DFT results

With DFT-PBE, we obtain for Cu2AlGaS4 (P-3m1) an atomic volume of 19 Å3/atom.
Calculations on GaInPSb (R3m) with PET-MAD-S 1.6 (machine-learned potential) yield an atomic volume of 27 Å3/atom.